Simulation summary

Compound; Symmetry; Case; Theory; Remark; Result; experimental value
Sr2TeSeV4O16; C2/m; -; r²SCAN+rVV10; -; CBM effective mass 1.15 m₀; -
PdCuZnAl; P4mm; (110) surface, slab thickness = 6.4 Å; LDA; doubtful; average DOS within approximately ±0.2 eV of the Fermi level 0.383 states/eV per atom; -
YIr2P2; -; film, in (100) orientation,, around 8 Å in thickness, indices relative to the ordered structure's axes, outermost Ir exchanged for Co; HSE06; -; average DOS within approximately ±0.2 eV of the Fermi level 0.303 states/eV per atom; -
Ti2Mo3Si3; C2/c; Ag substituting for Ti, 1 in 8; PBEsol; -; average DOS within approximately ±0.4 eV of the Fermi level 0.625 states/eV per atom; -
RhNi2Te6; P-31m; -; PET-OMat-S (machine-learned potential); -; bulk modulus 48 GPa; -
Sr2Ni2Pd4Sn; C2; -; PBEsol; -; bulk modulus 101 GPa; -
Ta2Pt9Al; P4/mmm; neutral Ta vacancy, 24-atom cell; HISS; -; average DOS within approximately ±0.4 eV of the Fermi level 0.345 states/eV per atom; -
Cu4Li3; C2/m; -; SG4; -; calculated electronic band gap 0.00 eV; -
In3Ga3P5As; P3m1; -; mBJ; -; "calculated max. energy gap near E_F 1.582 eV; calculated energy gap between occupied and unoccupied states 1.582 eV"; -
MgCdSTe; R3m; -; r²SCAN; -; "cell length a 4.336 angstrom; lattice parameter c 42.72 angstrom"; -
Zr2PdSi2; Immm; -; r²SCAN; -; average DOS within approximately ±0.4 eV of the Fermi level 0.560 states/eV per atom; -
CaSi2O5; P-1; Fe substituting for Si (site 5 of 5), 1 in 8; PBEsol; -; "net spin magnetic moment per cell 4 μ_B; maximum spin magnetic moment on a single atom 2.879 μ_B"; -
Hg2Zn4S5Se; P3m1; neutral Hg vacancy (site 2 of 2), 36-atom cell; LDA; doubtful; "net spin magnetic moment per cell 0.000 μ_B; maximum spin magnetic moment on a single atom 0.000 μ_B"; -
MnAl (manganese aluminum); I41/amd; -; AM05; doubtful: it includes the strain energy of another functional's geometry; enthalpy of formation -0.15 eV atom⁻¹; MnAl (phase not stated): formation enthalpy -43.4 kJ/mol
Zr5Al2Sn; Fmmm; substitutional titanium on the zirconium site (14-fold site), site fraction 1/20; r²SCAN; -; "cell length a 10.39 angstrom; cell length b 10.40 angstrom; lattice parameter c 12.56 angstrom; avg. dopant–NN distance (14 neighbors) 3.164 angstrom; ΔV/V (per-atom volumes) -0.878 %"; -
CsVS3; P-1; (100) surface, slab thickness = 10.3 Å; HSE06; -; magnetization M 0.10 μB per atom; -
Ta3Nb2Fe; Cmmm; (010) surface, slab thickness = 13.5 Å; HSEsol; -; calculated electronic band gap 0.00 eV; -
ordered Hg0.5Zn0.5S; R3m; (11-20) surface, slab thickness = 4.0 Å; HSE06; -; "nearest-neighbor distance averaged over all atoms 2.320 angstrom; film thickness t from the outermost nuclear positions 2.536 angstrom; minimum interatomic distance 2.260 angstrom"; -
PtV2S6; C2/m; free-standing 2D crystal, 1 monolayer; MGGAC; -; calculated electronic band gap 0.00 eV; -
Sc2Rh4Pt2B; I4/mmm; -; PBEsol; -; "elastic stiffness c33 348.9 GPa; elastic stiffness c44 101.5 GPa; ν_H 0.306; polycrystalline longitudinal sound velocity 5.497 km s⁻¹; transverse acoustic velocity v_T in polycrystalline form 2.909 km s⁻¹; Debye temperature Θ_D from the average sound velocity 400.7 K"; -
BiNiF6; R-3; -; PBEsol; doubtful; spin polarization near the Fermi level 45.15 %; -
CrPt5P; P4/mmm; neutral vacant chromium site, relative to the pure elements, supercell of 28 atoms; SevenNet-l3i5 (machine-learned potential); -; ΔE_f 1.64 eV; -
CaIrO3-type NaCoF3; -; (110) surface, slab thickness = 11.4 Å; HSE06; -; surface energy σ 0.63 J m-2; -
perovskite Ti3AlC; -; -; HSE06; -; average DOS within approximately ±0.4 eV of the Fermi level 0.456 states/eV per atom; -
Mo3S2SeTe3; Cm; -; r²SCAN+rVV10+SOC; -; hole eff. mass (directional harmonic avg.) 1.137 m₀; -
W5Mo4; -; (100) film, about 9 Å thick, with Ta for the outermost W; HSEsol+SOC; -; calculated electronic band gap 0.00 eV; -
Mg2RhAu; Fm-3m; substitutional manganese on the rhodium site, site fraction 1/8; PBEsol; -; substitution energy 1.74 eV; -
ordered Mg0.5Zn0.5Pd; P4/mmm; -; PET-OMAD-S (machine-learned potential); -; enthalpy of formation -0.64 eV atom⁻¹; -
EuHfS3; Pnma; (100) surface, slab thickness = 14.1 Å; HSE06; -; maximum spin magnetic moment on a single atom 6.913 μ_B; -
CaMnF6; C2/m; (010) surface, 11.4 Å film; LDA; -; valence band maximum below the vacuum level 7.48 eV; -
RuInO4; P2/c; (001) surface, slab thickness = 10.4 Å; HSE06; not the ground state; surface energy σ 1.34 J m-2; -
Mg3BN3; P63/mmc; Mn substituting for Mg (3-fold site), 1 in 24; PBEsol; doubtful: the moment doesn't fit the electron count, so bands are partly filled on this k-mesh; "net spin magnetic moment per cell 4.834 μ_B; maximum spin magnetic moment on a single atom 3.713 μ_B"; -